Computed values

With DFT (r2SCAN), we obtain for a neutral Zn-on-Cd antisite in Cd4ZnTe5 (space group I-4) (pure-element reservoirs, 30-atom supercell) a defect formation enthalpy ΔH_f of 0.08 eV.
Calculations on Hf substituting for Sn in L12 Ni3Sn (space group Pm-3m) (1 in 8) with PET-OMAD-S (machine-learned potential) yield a substitution energy of -1.05 eV.